Computed values

Rb4Al2S5 (Pna2_1) was studied in r2SCAN+rVV10, where its electrons per atom (filled shells, Rb 4p) equals 6.0, its band centre from the valence band top (filled shells, Rb 4p) equals -10.14 eV, its electrons per atom (filled shells, Al 3p) equals 1.7, its electrons per atom (filled shells, S 3p) equals 5.1 and its band centre from the valence band top (filled shells, S 3p) equals -1.31 eV.

Within r2SCAN, Ag7PaSe6 (R3) is found to have an electrons per atom (filled shells, Ag 4d) of 9.8, a band centre from the valence band top (filled shells, Ag 4d) of -3.89 eV, an electrons per atom (filled shells, Pa 6d) of 2.8, an electrons per atom (filled shells, Pa 5f) of 1.7, a band centre from the valence band top (filled shells, Pa 5f) of -1.00 eV and an electrons per atom (filled shells, Se 4p) of 4.6.

La2MgCu3Ge4 (P-4m2) was studied in r2SCAN, where its electrons per atom (filled shells, Ge 4s) equals 1.5, its band centre from the Fermi level (filled shells, Ge 4s) equals -8.54 eV, its electrons per atom (filled shells, Ge 4p) equals 3.2 and its band centre from the Fermi level (filled shells, Ge 4p) equals -2.76 eV.

Within r2SCAN, HoPtIn (P-62m) is found to have an electrons per atom (filled shells, Ho 5d) of 2.1, a band centre from the Fermi level (filled shells, Ho 5d) of -2.66 eV, an electrons per atom (filled shells, Pt 5d) of 9.0, a band centre from the Fermi level (filled shells, Pt 5d) of -3.43 eV, an electrons per atom (filled shells, In 5s) of 1.1 and a band centre from the Fermi level (filled shells, In 5s) of -6.02 eV.

Within r2SCAN+rVV10, C16H19BrO3 (P-1) is found to have an electrons per atom (filled shells, Br 4p) of 5.0 and a band centre from the valence band top (filled shells, Br 4p) of -2.14 eV.

Mg15Sn (P-6m2) was studied in r2SCAN, where its electrons per atom (filled shells, Sn 5s) equals 1.9, its band centre from the Fermi level (filled shells, Sn 5s) equals -7.50 eV, its electrons per atom (filled shells, Sn 5p) equals 4.1 and its band centre from the Fermi level (filled shells, Sn 5p) equals -2.96 eV.

La6Au5Zn (Immm) was studied in r2SCAN, where its electrons per atom (filled shells, La 5d) equals 2.3, its band centre from the Fermi level (filled shells, La 5d) equals -2.26 eV, its electrons per atom (filled shells, La 4f) equals 0.2, its band centre from the Fermi level (filled shells, La 4f) equals -1.90 eV, its electrons per atom (filled shells, Au 5d) equals 9.5 and its band centre from the Fermi level (filled shells, Au 5d) equals -4.88 eV.

Within r2SCAN, Th3Al2C2 (I4/mmm) is found to have an electrons per atom (filled shells, C 2p) of 3.2 and a band centre from the Fermi level (filled shells, C 2p) of -2.19 eV.

CeVO4F (C2/m) was studied in r2SCAN, where its electrons per atom (filled shells, O 2p) equals 4.7, its band centre from the valence band top (filled shells, O 2p) equals -2.00 eV, its electrons per atom (filled shells, F 2p) equals 5.4 and its band centre from the valence band top (filled shells, F 2p) equals -2.73 eV.

Within r2SCAN, NbPt6Zn (P4/mmm) is found to have an electrons per atom (filled shells, Nb 4d) of 4.1, a band centre from the Fermi level (filled shells, Nb 4d) of -3.96 eV, an electrons per atom (filled shells, Pt 5d) of 9.0, a band centre from the Fermi level (filled shells, Pt 5d) of -3.67 eV, an electrons per atom (filled shells, Zn 3d) of 10 and a band centre from the Fermi level (filled shells, Zn 3d) of -7.25 eV.

Within r2SCAN, HfNi5B2 (Immm) is found to have an electrons per atom (filled shells, Hf 5d) of 3.0, a band centre from the Fermi level (filled shells, Hf 5d) of -3.20 eV, an electrons per atom (filled shells, Ni 3d) of 8.8, a band centre from the Fermi level (filled shells, Ni 3d) of -2.45 eV, an electrons per atom (filled shells, B 2p) of 2.8 and a band centre from the Fermi level (filled shells, B 2p) of -4.47 eV.

TiRhPt3 (C2/m) was studied in r2SCAN, where its electrons per atom (filled shells, Ti 3d) equals 2.7, its band centre from the Fermi level (filled shells, Ti 3d) equals -2.70 eV, its electrons per atom (filled shells, Rh 4d) equals 8.3, its band centre from the Fermi level (filled shells, Rh 4d) equals -2.73 eV, its electrons per atom (filled shells, Pt 5d) equals 8.9 and its band centre from the Fermi level (filled shells, Pt 5d) equals -3.75 eV.